When H2Se adsorbate on the clean (111) surface of copper (not dissociated, surface concentration 1.14E14 cm-2) is calculated with rev-vdW-DF2, the shortest Se-Cu bond length between adsorbate and surface is 2.53 Å.